DFT results

1. Co4Pt5Cu (P4/mmm): PBEsol net magnetic moment μ 0.92 Bohr magnetons per atom
2. LaCrS3 (Pnma), (010) surface, thickness t = 5.7 Å: PBEsol net magnetic moment μ 0.60 Bohr magnetons per atom
3. Cr4Fe (C2/m), (100) surface, thickness t = 11.5 Å: r2SCAN (remark: doubtful) net magnetic moment μ 0.76 Bohr magnetons per atom
4. NiCuF6 (R-3), (11-20) surface, thickness t = 9.7 Å: PBEsol net magnetic moment μ 0.25 Bohr magnetons per atom
5. Cs2PuO2Cl4 (C2/m): r2SCAN net magnetic moment μ 0.22 Bohr magnetons per atom
6. NaNiO2 (Pmmn), (100) surface, 11.2 Å film: r2SCAN net magnetic moment μ 0.36 Bohr magnetons per atom
7. Co5Si (P4/mmm), (101) surface, thickness t = 9.9 Å: LDA net magnetic moment μ 1.04 Bohr magnetons per atom
8. Sc5Co4Ga (P4/mmm): LDA (remark: doubtful) net magnetic moment μ 0.07 Bohr magnetons per atom
9. CeIr2Sn2 (P4/nmm): SOGGA net magnetic moment μ 0.14 Bohr magnetons per atom
10. YFeB (P4/nmm): mBEEF net magnetic moment μ 0.37 Bohr magnetons per atom
11. CoNiCu2 (P-6m2), (11-20) surface, thickness t = 7.4 Å: HSE06 (remark: doubtful: the cells may be in different spin or electronic states, so their differences needn't come from the stated change) net magnetic moment μ 0.72 Bohr magnetons per atom
12. Co3Pt (I4/mmm), (100) surface, 3.6 Å film: HSE06 (remark: doubtful: the cells may be in different spin or electronic states, so their differences needn't come from the stated change) net magnetic moment μ 1.64 Bohr magnetons per atom